{"formula": "aluminum oxide", "sg": "R-3c", "case": "corundum phase, (0001) biaxial tension, equal in-plane strains, relaxed along the plane normal", "xc": "DFT (r2SCAN)", "remark": "past the first instability in r2SCAN", "εzz at εxx = εyy = 21% [%]": -5.9, "εzz at εxx = εyy = 22% [%]": -6.0}
{"formula": "scandium trialuminide", "sg": "Pm-3m", "case": "L12 structure, in shear on (111) along [1-10], other stresses relaxed", "xc": "DFT (r2SCAN)", "strain along the plane normal under 1.4% shear [%]": 0.0, "strain along the plane normal under 3.5% shear [%]": 0.1, "strain along the plane normal under 7% shear [%]": 0.5, "strain along the plane normal under 10.5% shear [%]": 1.2, "strain along the plane normal under 14% shear [%]": 2.2, "strain along the plane normal under 17.5% shear [%]": 3.2}
{"formula": "molybdenum disilicide", "sg": "I4/mmm", "case": "C11b, shear along [1-11] on (110) superimposed on a constant 4 GPa hydrostatic pressure, remaining stresses relaxed, stress and strain zeroed at the hydrostatic state", "xc": "DFT (r2SCAN)", "strain along the plane normal under 21% shear [%]": 2.8, "strain along the plane normal under 24.5% shear [%]": 3.7, "strain along the plane normal under 28% shear [%]": 4.6, "strain along the plane normal under 31.5% shear [%]": 5.3}
{"formula": "tungsten", "sg": "Im-3m", "case": "shear plane (112), shear direction [11-1], remaining stresses zero", "xc": "DFT (r2SCAN)", "remark": "past the first instability in r2SCAN", "strain along the plane normal under 31.5% shear [%]": 5.3, "strain along the plane normal under 35% shear [%]": 5.8, "strain along the plane normal under 38.5% shear [%]": 6.6, "strain along the plane normal under 42% shear [%]": 7.5}
{"formula": "aluminum nitride", "sg": "P63mc", "case": "ordered alloy with Sc on 1 of 6 Al sites, B4 parent lattice, cell formula Al5ScN6, cell symmetry P31m, total charge 0, shear plane (10-10), shear direction [-12-10], all other stresses zero", "xc": "DFT (r2SCAN)", "strain along the plane normal under 1.4% shear [%]": 0.0, "strain along the plane normal under 3.5% shear [%]": 0.1, "strain along the plane normal under 7% shear [%]": 0.5, "strain along the plane normal under 10.5% shear [%]": 1.0, "strain along the plane normal under 14% shear [%]": 1.7, "strain along the plane normal under 17.5% shear [%]": 2.3}
{"formula": "rhodium metal", "sg": "Fm-3m", "case": "biaxial tension, εxx = εyy, σzz = 0, z ⊥ (110)", "xc": "DFT (r2SCAN)", "remark": "run without spin, though a magnetic state lies lower at the highest stress; past the first instability in r2SCAN", "εzz at εxx = εyy = 10% [%]": -4.4, "εzz at εxx = εyy = 12% [%]": -5.1, "εzz at εxx = εyy = 14% [%]": -6.0, "εzz at εxx = εyy = 16% [%]": -7.0, "εzz at εxx = εyy = 18% [%]": -8.2}
{"formula": "lithium niobate", "sg": "R3c", "case": "LiNbO3 prototype, fully relaxed shear in the (01-12)[0-111] slip system", "xc": "DFT (r2SCAN)", "strain along the plane normal under 16.6% shear [%]": 4.8, "strain along the plane normal under 17.5% shear [%]": 5.9, "strain along the plane normal under 17.9% shear [%]": 6.7, "strain along the plane normal under 18.4% shear [%]": 7.8, "strain along the plane normal under 19.2% shear [%]": 10.5, "strain along the plane normal under 21% shear [%]": 15.3}
{"formula": "NiSi", "sg": "Pnma", "case": "MnP-type structure, axes b < a < c, in biaxial tension in (001), equal strains in the plane, free along its normal", "xc": "DFT (r2SCAN)", "εzz at εxx = εyy = 14% [%]": -17.2}
{"formula": "BTO", "sg": "P4mm", "case": "tetragonal perovskite structure, in shear on (010) along [100], other stresses relaxed", "xc": "DFT (r2SCAN)", "remark": "in r2SCAN the structure is unstable, or nearly so, even before it's strained", "strain along the plane normal under 21% shear [%]": 4.5, "strain along the plane normal under 22.8% shear [%]": 5.2}
{"formula": "SrTiO3", "sg": "Pm-3m", "case": "cubic perovskite structure, in shear on (110) along [1-10], other stresses relaxed", "xc": "DFT (r2SCAN)", "remark": "in r2SCAN the structure is unstable, or nearly so, even before it's strained", "strain along the plane normal under 1.4% shear [%]": 0.0, "strain along the plane normal under 3.5% shear [%]": 0.1, "strain along the plane normal under 7% shear [%]": 0.5, "strain along the plane normal under 10.5% shear [%]": 1.1, "strain along the plane normal under 14% shear [%]": 1.9, "strain along the plane normal under 17.5% shear [%]": 3.0}
{"formula": "GaN", "sg": "P63mc", "case": "wurtzite structure, in biaxial tension in (0001), equal strains in the plane, free along its normal", "xc": "DFT (r2SCAN)", "εzz at εxx = εyy = 0.8% [%]": -0.4, "εzz at εxx = εyy = 2% [%]": -1.0, "εzz at εxx = εyy = 4% [%]": -1.9, "εzz at εxx = εyy = 6% [%]": -2.8, "εzz at εxx = εyy = 8% [%]": -3.8, "εzz at εxx = εyy = 10% [%]": -4.9}
{"formula": "CoSi2", "sg": "Fm-3m", "case": "fluorite-type structure, in biaxial tension in (110), equal strains in the plane, free along its normal", "xc": "DFT (r2SCAN)", "remark": "past the first instability in r2SCAN", "εzz at εxx = εyy = 6% [%]": -6.8, "εzz at εxx = εyy = 8% [%]": -9.6, "εzz at εxx = εyy = 10% [%]": -11.6, "εzz at εxx = εyy = 12% [%]": -13.6, "εzz at εxx = εyy = 13.5% [%]": -15.1, "εzz at εxx = εyy = 13.8% [%]": -15.5}
{"formula": "gallium arsenide", "sg": "F-43m", "case": "shear plane (111), shear direction [11-2], remaining stresses zero", "xc": "DFT (r2SCAN)", "strain along the plane normal under 42% shear [%]": -1.5, "strain along the plane normal under 45.5% shear [%]": -2.0}
{"formula": "Al", "sg": "Fm-3m", "case": "under a constant hydrostatic pressure of 8 GPa, in shear on (111) along [11-2], other stresses relaxed, stress and strain counted from the hydrostatic state", "xc": "DFT (r2SCAN)", "strain along the plane normal under 1.4% shear [%]": 0.0, "strain along the plane normal under 3.5% shear [%]": 0.1, "strain along the plane normal under 7% shear [%]": 0.4, "strain along the plane normal under 10.5% shear [%]": 0.9, "strain along the plane normal under 14% shear [%]": 1.4}
{"formula": "Ga2O3", "sg": "C2/m", "case": "β-gallia-type structure, axes b < c < a, β = 104°, in shear on (100) along [010], other stresses relaxed", "xc": "DFT (r2SCAN)", "strain along the plane normal under 1.4% shear [%]": 0.0, "strain along the plane normal under 3.5% shear [%]": 0.1, "strain along the plane normal under 7% shear [%]": 0.3, "strain along the plane normal under 10.5% shear [%]": 0.7, "strain along the plane normal under 12.2% shear [%]": 1.0, "strain along the plane normal under 14% shear [%]": 1.4}
{"formula": "indium phosphide", "sg": "F-43m", "case": "ordered alloy with C on 1 of 8 In sites, neutral In7CP8 supercell, space group F-43m, (111)[11-2] shear, all other stress components relaxed", "xc": "DFT (r2SCAN)", "strain along the plane normal under 1.4% shear [%]": 0.0, "strain along the plane normal under 3.5% shear [%]": 0.0, "strain along the plane normal under 7% shear [%]": 0.0, "strain along the plane normal under 10.5% shear [%]": 0.0, "strain along the plane normal under 14% shear [%]": -0.1, "strain along the plane normal under 17.5% shear [%]": -0.3}
{"formula": "iridium", "sg": "Fm-3m", "case": "(111)[11-2] shear at a constant hydrostatic pressure of 8 GPa, other stress components relaxed, stress and strain relative to the hydrostatic state", "xc": "DFT (r2SCAN)", "remark": "past the first instability in r2SCAN", "strain along the plane normal under 12.2% shear [%]": 1.2, "strain along the plane normal under 14% shear [%]": 1.5, "strain along the plane normal under 15.2% shear [%]": 1.8, "strain along the plane normal under 17.5% shear [%]": 2.4, "strain along the plane normal under 21% shear [%]": 3.5}
{"formula": "Ta", "sg": "Im-3m", "case": "in shear on (110) along [001], other stresses relaxed", "xc": "DFT (r2SCAN)", "remark": "past the first instability in r2SCAN", "strain along the plane normal under 38.5% shear [%]": 11.8}
{"formula": "magnesium oxide", "sg": "Fm-3m", "case": "shear plane (001), shear direction [100], remaining stresses zero", "xc": "DFT (r2SCAN)", "strain along the plane normal under 21% shear [%]": 5.6, "strain along the plane normal under 24.5% shear [%]": 9.2, "strain along the plane normal under 26.2% shear [%]": 11.5, "strain along the plane normal under 28% shear [%]": 14.1}
{"formula": "silicon", "sg": "Fd-3m", "case": "ordered alloy with Bi on 1 of 16 Si sites, neutral Si15Bi supercell, space group F-43m, (111)[11-2] shear, all other stress components relaxed", "xc": "DFT (r2SCAN)", "strain along the plane normal under 21% shear [%]": 0.7, "strain along the plane normal under 24.5% shear [%]": 0.6, "strain along the plane normal under 28% shear [%]": 0.3, "strain along the plane normal under 31.5% shear [%]": 0.0, "strain along the plane normal under 35% shear [%]": -0.3, "strain along the plane normal under 38.5% shear [%]": -0.7}
{"formula": "ruthenium aluminide", "sg": "Pm-3m", "case": "shear plane (112), shear direction [11-1], remaining stresses zero", "xc": "DFT (r2SCAN)", "remark": "run without spin, though a magnetic state lies lower at the highest stress", "strain along the plane normal under 1.4% shear [%]": -0.1, "strain along the plane normal under 3.5% shear [%]": -0.2, "strain along the plane normal under 7% shear [%]": -0.2, "strain along the plane normal under 10.5% shear [%]": 0.1, "strain along the plane normal under 14% shear [%]": 0.7, "strain along the plane normal under 17.5% shear [%]": 1.7}
{"formula": "niobium nitride", "sg": "Fm-3m", "case": "shear plane (110), shear direction [1-10], remaining stresses zero", "xc": "DFT (r2SCAN)", "remark": "in r2SCAN the structure is unstable, or nearly so, even before it's strained", "strain along the plane normal under 1.4% shear [%]": 0.0, "strain along the plane normal under 3.5% shear [%]": 0.3, "strain along the plane normal under 7% shear [%]": 1.3, "strain along the plane normal under 10.5% shear [%]": 2.8, "strain along the plane normal under 14% shear [%]": 4.6, "strain along the plane normal under 17.5% shear [%]": 7.0}
{"formula": "SiO2", "sg": "P3121", "case": "α-quartz structure, in biaxial tension in (0001), equal strains in the plane, free along its normal", "xc": "DFT (r2SCAN)", "remark": "past the first instability in r2SCAN", "εzz at εxx = εyy = 34% [%]": -38.7, "εzz at εxx = εyy = 36% [%]": -39.4, "εzz at εxx = εyy = 38% [%]": -40.4, "εzz at εxx = εyy = 39% [%]": -40.7}
{"formula": "zirconium diboride", "sg": "P6/mmm", "case": "AlB2 prototype, fully relaxed shear in the (11-22)[-1-123] slip system", "xc": "DFT (r2SCAN)", "strain along the plane normal under 21% shear [%]": 3.1, "strain along the plane normal under 24.5% shear [%]": 4.1, "strain along the plane normal under 28% shear [%]": 5.3, "strain along the plane normal under 31.5% shear [%]": 6.4, "strain along the plane normal under 35% shear [%]": 7.7, "strain along the plane normal under 38.5% shear [%]": 9.2}